First-principles data

1. PdPtCo₂O₄ (C2/m, #12), (010) in-plane biaxial strain of +1%: LDA (remark: doubtful) energy relative to the unstrained cell 3.058 meV/atom
2. CuBiSeCl₂ (Cmcm, #63), (001) in-plane biaxial strain of +1.6%: r2SCAN+D3(BJ) energy relative to the unstrained cell 1.645 meV/atom, mean in-plane stress, positive in tension 0.839 GPa
3. 3C-SiC (F-43m), -1% biaxial strain in the (111) plane: EDIP (force field) energy relative to the unstrained cell 3.351 meV/atom, mean in-plane stress, positive in tension -5.238 GPa
4. SrCd2As2 (P-3m1), +1% uniaxial strain along [1-100]: PBEsol energy relative to the unstrained cell 0.589 meV/atom, uniaxial stress, positive in tension 0.885 GPa
5. ordered HgS₀.₂Se₀.₈ (R3m, #160), +1% [0001] uniaxial strain: PET-MAD-S 1.6 (machine-learned potential) energy relative to the unstrained cell 0.470 meV/atom, uniaxial stress, positive in tension 0.508 GPa
6. Sc₄In₃N₇ (R-3m, #166), (0001) in-plane biaxial strain of +2%: PBE energy relative to the unstrained cell 11.90 meV/atom, mean in-plane stress, positive in tension 7.842 GPa
7. GeBiSbSe4, sheet, +2.4% biaxial strain in its plane: PBEsol energy relative to the unstrained cell 7.993 meV/atom, mean in-plane stress, positive in tension 2.657 N/m
8. ordered PbS₀.₇₅Se₀.₂₅ (R-3m, #166), (0001) in-plane biaxial strain of -2%: PBEsol energy relative to the unstrained cell 5.375 meV/atom, mean in-plane stress, positive in tension -1.611 GPa
9. ordered Ge₀.₅Si₀.₅O₂ (I4₁md, #109), -0.5% [110] uniaxial strain: rigid-ion Morse (force field) energy relative to the unstrained cell 0.243 meV/atom, uniaxial stress, positive in tension -1.747 GPa
10. ordered LiCa₂Zn₀.₅Cd₀.₅ (R-3m, #166), (0001) in-plane biaxial strain of -3%: PET-MAD-S 1.6 (machine-learned potential) energy relative to the unstrained cell 9.573 meV/atom, mean in-plane stress, positive in tension -1.922 GPa
11. AlGa3O6 (Cm), -1% biaxial strain in the (010) plane: PET-OMAD-S (machine-learned potential) energy relative to the unstrained cell 2.469 meV/atom, mean in-plane stress, positive in tension -3.907 GPa
12. alpha-cristobalite SiO₂ (P4₁2₁2, #92), -1.5% [001] uniaxial strain, lateral dimensions fixed: non-SCC DFTB (tight binding) energy relative to the unstrained cell 0.371 meV/atom, uniaxial stress, positive in tension -0.570 GPa
13. ordered In₀.₇₅Ga₀.₂₅Te₀.₅Se₀.₅ (F222, #22), +2% [001] uniaxial strain: r2SCAN energy relative to the unstrained cell 1.121 meV/atom, uniaxial stress, positive in tension 0.620 GPa
14. bismuthinite (Bi₂S₃) (Pnma, #62), (001) in-plane biaxial strain of -1.2%: PBE+D3(BJ) energy relative to the unstrained cell 2.094 meV/atom, mean in-plane stress, positive in tension -1.072 GPa
15. pyrochlore La₂Ti₂O₇, +0.5% [110] uniaxial strain: PBEsol energy relative to the unstrained cell 0.230 meV/atom, uniaxial stress, positive in tension 1.211 GPa
16. zinc-blende SiGe (F-43m), +0.5% biaxial strain in the (001) plane: MACE-MPA-0 (machine-learned potential) energy relative to the unstrained cell 0.396 meV/atom, mean in-plane stress, positive in tension 0.586 GPa
17. ZnSnO₃ (R3m, #160), (0001) in-plane biaxial strain of +1.2%: LDA energy relative to the unstrained cell 2.073 meV/atom, mean in-plane stress, positive in tension 2.591 GPa
18. LuYO₃ (P3m1, #156), +1% [11-20] uniaxial strain: PBEsol energy relative to the unstrained cell 0.282 meV/atom, uniaxial stress, positive in tension 0.734 GPa
19. Hf3Ti2N5 (R-3m), -2.4% biaxial strain in the (0001) plane, other dimensions held: PBE (remark: doubtful) energy relative to the unstrained cell 25.59 meV/atom
20. ordered KTa₀.₅Nb₀.₅O₃ (P4mm, #99), +0.75% [100] uniaxial strain: PET-MAD-S 1.6 (machine-learned potential) energy relative to the unstrained cell 0.672 meV/atom, uniaxial stress, positive in tension 2.204 GPa
21. ordered Hf₀.₂₅Zr₀.₇₅O₂ (P1, #1), (001) in-plane biaxial strain of -4.5%: MACE-MPA-0+D3(BJ) (machine-learned potential) energy relative to the unstrained cell 54.98 meV/atom, mean in-plane stress, positive in tension -16.99 GPa
22. ordered Sn₀.₂Si₀.₈C (P3m1, #156), -2% [0001] uniaxial strain: MACE-MPA-0 (machine-learned potential) energy relative to the unstrained cell 6.439 meV/atom, uniaxial stress, positive in tension -9.045 GPa
23. ordered ZnS₀.₅Se₀.₅ (P3m1, #156), (0001) in-plane biaxial strain of +2%: rVV10 energy relative to the unstrained cell 6.895 meV/atom, mean in-plane stress, positive in tension 2.505 GPa
24. KBiSn₂O₆ (Amm2, #38), +2% [010] uniaxial strain: SevenNet-0+D3(BJ) (machine-learned potential) energy relative to the unstrained cell 3.056 meV/atom, uniaxial stress, positive in tension 3.540 GPa